DFT results

reaction iPr-amd* → CH3CH(CH3)NC(CH3)NC(CH3)CH3* + H* on Al-terminated Ni2Al3(10-11), iPr-amd: N,N'-diisopropylacetamidinate by r²SCAN+rVV10//rev-vdW-DF2 (remark: not checked against measurements) -> reaction energy for separately adsorbed reactants and products -0.11 eV
HfAl$_{2}$O$_{5}$ (amorphous), reaction Al-O + HCl → Al-Cl + H-O of one molecule with one Al-O bond, one site chosen for a low-lying TS, bond length 1.99 Å, attacked Al neighbors: 5 O, leaving O neighbors: 2 Al + 1 Hf, angles to the bond: 86°, 130° by rev-vdW-DF2 on r²SCAN+rVV10 geometries (remark: the same calculation in r2SCAN+rVV10 missed its lab check on reaction energies; a learned potential made the glass; other bonds change too; the search is unsure in glasses with a metal; the molecule falls apart with no barrier) -> reaction energy relative to the gas-phase molecule and the pristine glass (negative = exothermic) -0.04 eV
the reaction CH3CH(CH3)NCHCH3* → CH3CH(CH3)NCCH3* + H* on Al-terminated NiAl(100) by RPBE//rev-vdW-DF2 (remark: not checked against measurements) -> reaction energy for separately adsorbed reactants and products -0.11 eV
reaction Al(dmap)Cl2* → Al(dmap)Cl* + Cl* on Al/Cu-terminated η2-CuAl(001) (axes b < c < a), dmap: 1-dimethylamino-2-propoxide by optB88-vdW//rev-vdW-DF2 (remark: this method puts whole depositions too far uphill) -> reaction energy for separately adsorbed reactants and products -0.25 eV
amorphous MgSiO3, reaction Si-O + HCl → Si-Cl + H-O of one molecule with one Si-O bond, at one 1.55 Å bond picked for a low transition state, with the attacked Si bonded to 4 O, and the leaving O to 1 Si and 1 Mg at an angle of 151° to the bond by r²SCAN on r²SCAN+rVV10 geometries (remark: the same calculation in r2SCAN+rVV10 missed its lab check on reaction energies; a learned potential made the glass; other bonds change too; the search is unsure in glasses with a metal; the molecule falls apart with no barrier; the attacked bond doesn't fully break) -> reaction energy relative to the gas-phase molecule and the pristine glass (negative = exothermic) 0.64 eV
SiH$_{3}$Cl* → SiH$_{3}$* + Cl* on the Si-terminated CoSi$_{2}$(111) surface with 0.7 iPr-DAD/nm² preadsorbed, 1.49 nm² cell, iPr-dad: 1,4-diisopropyl-1,4-diazabutadiene by r²SCAN+rVV10//rev-vdW-DF2 (remark: not checked against measurements) -> reaction energy for separately adsorbed reactants and products -1.04 eV
surface reaction HCOOH_ads → CHOH_ads + O_ads on Rh(211) with 2.8 × 10¹⁴ cm⁻² of preadsorbed CH$_{2}$CHCH$_{2}$, slab cell with a surface area of 1.07 nm² by RPBE//rev-vdW-DF2 (remark: not checked against measurements; the layer rearranges into a higher form than its reference, and a lower one may exist) -> reaction energy for separately adsorbed reactants and products 0.63 eV
decomposition of adsorbed SiCl(CH$_{3}$)$_{3}$ to adsorbed SiCl(CH$_{3}$)$_{2}$ and adsorbed CH$_{3}$ on the Cu(111) surface by optB88-vdW//rev-vdW-DF2 (remark: not checked against measurements) -> reaction energy for separately adsorbed reactants and products 0.67 eV